Computed values

compound; symmetry; case; method; remark; result
gas-phase protolysis Mo(CH2CHCH2)Cp(CO)2 + H2O2 → Mo(OOH)Cp(CO)2 + CH3CHCH2; -; -; r²SCAN-D4//ωB97X-D3(BJ); "the same calculation in ωB97M-V missed its lab check on activation energies; part of the path wasn't followed, so the barrier may be higher"; singlet TS enthalpy relative to isolated reactants (T = 298 K) 59.2 kJ mol⁻¹
amorphous Si2N2O terminated with 1.7 NH2, 3.4 OH and 3.4 NH per nm²; -; "S atom (in CH3O3S, which has no bond to the surface; bonded to 3 O and C; accepting an H bond from N) of reacted MeSO3H (split into CH3O3S (with no bond to the surface) and H (on N)), adsorption density 0.85 nm⁻²"; HSE06 ΔSCF on r²SCAN+rVV10 geometries; "not checked against measurements; one small patch, and a learned potential made the glass; the surface is metastable, as it has a lower form; other products may be lower"; S 2p3/2 core-electron binding energy shift (ΔCEBE) from S attached to 3 O and one C in gaseous MsOH -2.40 eV
HF-modified H-Si(110) (originally one H on each top Si, 1.6 HF/nm² added); -; recoil ejection of H from the surface, H atom 0.71 Å below the topmost atom, with 1 H-Si bond to the surface, recoil along the outward surface normal, 1.25 nm² cell, 0 K; r²SCAN molecular dynamics; not checked against measurements; "estimated residual outward kinetic energy of H after escape, for a recoil energy of 4.434 eV 0.13 eV; estimated residual outward kinetic energy of H after escape, for a recoil energy of 5.742 eV 1.59 eV"
the gas-phase ligand exchange WH2(O)Cl2 + SiH4 → WH3(O)Cl + SiH3Cl; -; -; transition-state theory with Eckart tunneling on ωB97M-V//ωB97X-D3(BJ) (ωB97X-V for some structures); not checked against measurements; "log10 per-collision reaction probability (HPL, 100 °C) -14.9; log10 per-collision reaction probability (HPL, 200 °C) -12.7; log10 per-collision reaction probability (HPL, 300 °C) -11.2; log10 per-collision reaction probability (HPL, 400 °C) -10.2"
baddeleyite (zirconium(IV) oxide); -; pair made of a Ti atom occupying a Zr lattice site and a native O interstitial (Ti_Zr–O_i), charge +1, spin 1/2, about C1 symmetry, nucleus: O with 3 Zr at 2.06 to 2.14 Å and 1 O at 2.27 Å, 2.27 Å from the atom with the most spin; HSE06; -; spin-up minus spin-down p occupation in the atom's PAW sphere 0.111 electrons
wurtzite ZnO; P63mc; Ag on Zn's site next to N on O's site, charge +3, spin 1/2, about Cs symmetry, nucleus: O with 1 N at 1.23 Å, 1.23 Å from the atom with the most spin; HSE06; -; "¹⁷O A-tensor eigenvalue of smallest magnitude -17.6 MHz; ¹⁷O principal hyperfine coupling constant (middle by magnitude) 34.8 MHz; principal component of A(¹⁷O) with the largest absolute value -116 MHz; core correction A1c to the ¹⁷O Fermi-contact hyperfine coupling 54.2 MHz"
V_O near the interfaces of a ZrO2/SiO2 bilayer on Si(001); -; 1.8 Å inside the amorphous ZrO2 layer from interface 3 (second SiO2/ZrO2 boundary), 3 Zr neighbours bonded; TASK; "one site in one model; one charge is only metastable; the glass itself may hold the carrier; the same calculation in HSE06 missed its lab check"; (+1/0) charge transition level above the Si VBM 1.11 eV
elementary step SiH2OC(CF3)(CHC(CF3)(O))* → SiHOC(CF3)(CHC(CF3)(O))* + H* over the Rh(100) slab; -; -; optB88-vdW//rev-vdW-DF2; "the same calculation in rev-vdW-DF2 missed its lab check; the saddle is mainly another motion than the bond's breaking; further bonds break past the saddle"; activation energy from the adsorbed reactant 0.04 eV
ScAl; Pm-3m; free-standing 3.1 nm thick (110) film, 13 atomic layers; PBEsol on rescaled r²SCAN geometries; not checked against measurements; "excess energy with respect to bulk at 0 K 0.110 eV atom⁻¹; excess energy per unit nominal surface area at 0 K 1.45 J/m^2"
interstitial Rh in amorphous TiSi2O6; -; q = +3, midgap Fermi level, mean over the most stable site in each supercell; HSE06 on r²SCAN geometries; "not checked against measurements; a learned potential made the glass"; solution energy (atomic Rh reference) -1.68 eV
gas-phase protolysis Pt(CH3)3Cp + HI → Pt(CH3)2CpI + CH4; -; -; PBE0-D3(BJ)//ωB97X-D3(BJ); the same calculation in ωB97M-V missed its lab check on activation energies; TS enthalpy at 298 K relative to separated reactants (singlet pathway, step 2 of 2) 77.9 kJ mol⁻¹
one Al adatom at the A step of Ti(0001), the step with a square microfacet; -; -; PBEsol; the same calculation in r2SCAN+rVV10 missed its lab check on barriers; "hopping activation energy on the upper side of the step, on the terrace 0.115 eV; energy barrier for hops parallel to the step, at its lower edge 0.360 eV; activation energy for hopping down over the step edge, starting at the upper edge 1.130 eV; saddle-point energy for hopping down the step relative to the terrace-diffusion saddle point 0.965 eV; Eex for descent of the step (from the upper edge) 0.252 eV; Ehrlich–Schwoebel barrier for exchange (step-descent saddle energy minus terrace saddle energy) 0.087 eV"
niobium subnitride (Nb2N); P-31m, trigonal; Be diffusion via vacancies, at a Nb lattice site with a paired Nb vacancy, rich limits bounded by the pure elements or by spontaneously forming vacancies, no competing compounds included; optB86b-vdW on r²SCAN geometries; "the same calculation in r2SCAN missed its lab check; diffusion in real samples may be far faster"; "Ea for diffusion, equilibrium cv, Nb-rich 5.31 eV; Ea for diffusion, equilibrium cv, N-rich 3.73 eV"
reaction IrCl(CO)3* → IrCl(CO)2* + CO* on Si-terminated IrSi(011) (axes b < a < c) precovered with 19.1 Ir per nm²; -; in-plane cell area 1.57 nm²; harmonic transition-state theory on rev-vdW-DF2; "this method missed its lab check on clean surfaces' barriers; an adsorbed state may be short-lived; it may split as it lands; may be too fast, as any rise to the separated fragments isn't counted"; "log10 of the forward rate constant in s⁻¹ at 200 °C 12.2; log10 of the forward rate constant in s⁻¹ at 300 °C 12.3; log10 of the forward rate constant in s⁻¹ at 400 °C 12.3"
amorphous SiO2 with 1.4 free OH per nm²; -; reaction Si* + 2 Al(CH3)3(g) → [2 Al in Si's place, with 2 CH3 adsorbed]* + Si(CH3)4(g) at a top Si atom (originally bonded to 4 O), 1.45 nm² cell; ωB97M-V//r²SCAN+rVV10; "not checked against measurements; a state may be metastable; another Si also takes a fifth neighbour, which the equation doesn't show; one patch of a glass that a learned potential made; the site is in a strained three-membered ring; the surface is metastable, as it has a lower form"; conversion energy ΔE_conv -4.94 eV
titanium disilicide (TiSi2); Cmcm, orthorhombic; suspended 0.45 nm diameter [001]-oriented nanowire, longitudinal transport at 300 K, one 4-atom TiSi3 unit per period; RPBE on rescaled r²SCAN geometries; "not checked against measurements; partly reconstructed from the ideal cut"; "Sharvin conductance at a Fermi-level offset of -0.2 eV 1.98 G₀; Sharvin conductance at a Fermi-level offset of -0.1 eV 2.16 G₀; Sharvin conductance at a Fermi-level offset of +0.1 eV 1.44 G₀; Sharvin conductance at a Fermi-level offset of +0.2 eV 2.75 G₀"